Calculated properties

rocksalt-structured AlN with 8.33% of its cation sites taken by Sr and 8.33% by Ge, fully relaxed Al40Sr4Ge4N48 supercell, one special quasi-random structure
functional: DFT-PBEsol
remark: the same calculation in HSE06 missed its lab check
calculated band gap (counting any defect levels): 2.5 eV

HfSiO4 glass, reaction Si-O + CH3OH → Si-OCH3 + H-O of one molecule with one Si-O bond, for cleavage of an individual 1.6 Å Si–O bond chosen for a low-lying transition state, target Si bearing 4 O, departing O shared by 1 Si and 1 Hf, bridging angle 151°
functional: r2SCAN+rVV10
remark: this method missed its lab check on reaction energies; a learned potential made the glass; other bonds change too; the search is unsure in glasses with a metal; the attacked bond doesn't fully break
product-state energy with the free molecule plus empty glass as the zero of energy (negative = more stable): -0.43 eV

bixbyite indium oxide [Ia-3], Ir_{In} defect, charge +3, spin 3/2, on the In site with 6 O at a mean 2.18 Å, about S6 symmetry, nucleus: In with 6 O at 2.12 to 2.26 Å, 6.12 Å from the atom with the most spin, mean of 6 alike
functional: DFT-HSE06
CQ(¹¹⁵In): 104 MHz
asymmetry parameter η: 0.81
Voronoi spin population of the atom: 0.000 electrons

titanium disilicide [Cmcm], Rh dissolved, chemical potentials bounded by the elemental phases or spontaneous vacancy formation, competing compounds not considered
functional: PBEsol on r2SCAN geometries
remark: the same calculation in r2SCAN missed its lab check
equilibrium activation energy for diffusion by the Ti vacancy mechanism, relative to its most stable site (Ti-rich limit): 10.66 eV
equilibrium activation energy Q for diffusion via Si vacancies in the Ti-rich limit, measured from its lowest-energy site: 1.47 eV
equilibrium activation energy Q for diffusion via Ti vacancies in the Si-rich limit, measured from its lowest-energy site: 5.62 eV
equilibrium activation energy for diffusion by the Si vacancy mechanism, relative to its most stable site (Si-rich limit): 2.48 eV